Calculated properties

[r2SCAN meta-GGA] elemental silicon (Si) [Fd-3m], gallium interstitial at the 90° Shockley partial, Burgers vector 1/6⟨112⟩, line along ⟨110⟩, glide plane (111), core structure: glide set, with the double-period reconstruction, one defect per 15.4 Å of line: shortest interatomic distance to Ga at the core in charge state +1 = 2.64 angstrom, Loewdin partial charge of the gallium atom at the dislocation core, for overall defect charge +1 = 0.02 e, lowest-energy site to core center distance (q = +1) = 1.8 angstrom, excess Voronoi volume of its most stable site in the clean dislocation core, for charge state +1 = 3.4 %